Computed values

At the WC level, CaMg2Sb2 (P-3m1) (+1.5% (0001) biaxial strain) shows an energy relative to the unstrained cell of 3.210 meV/atom and a mean in-plane stress, positive in tension of 1.379 GPa. According to PET-OMat-S (machine-learned potential), ZrMn6Al3As3 (P-6m2) (+4.5% biaxial strain parallel to (0001), zero out-of-plane strain) has an energy relative to the unstrained cell of 55.01 meV/atom and a mean in-plane stress, positive in tension of 11.85 GPa. According to DFT-PBE, Al6N5P (Cm) has a formation energy of -1.08 eV per atom. At the Stillinger-Weber (force field) level, Cd3S2Se (P3m1) shows a shear modulus (Hill average) of 37.68 GPa, a Young's modulus (Hill average) of 93.06 GPa, an elastic constant C11 of 111.5 GPa, an elastic constant C12 of 33.80 GPa, an elastic constant C13 of 30.11 GPa and an elastic constant C33 of 115.2 GPa.